Simulation summary

Sr2PaVS6 (P21/c) by DFT (r2SCAN) => mh* (∥ b) 1.8 m₀, effective hole mass along a direction 2° from the a axis 2.3 m₀, mh at 2° to the (001) plane normal 5.0 m₀
LiGaCr4Se8 (F-43m, #216) by DFT (r2SCAN) => normalized first moment of the occupied Se 4p projected density of states about the VBM -2.69 eV
La2Pd3Cu (Pmm2) by DFT (r2SCAN) => unscreened intraband plasma energy 3.51 eV, minimum unscreened ħω_p over polarizations 3.18 eV, lowest plasmon energy 9.61 eV, fraction of incident sunlight absorbed by an opaque specimen 47 %, light transmittance τv of a 10 nm layer 25 %, spectral width of the indefinite-permittivity range 0.00 eV
Ba2HoUO6 (I4/m) by r²SCAN+U => electron density-of-states effective mass 6.7 m₀, effective density of states at the conduction band edge at 300 K 4.4e+20 cm^-3, gap to the next-higher conduction band in the same spin channel 0.03 eV, valence-band density-of-states effective mass 35 m₀, effective valence band density of states (300 K) 5.3e+21 cm^-3, ΔE to next VB (same spin) 1.33 eV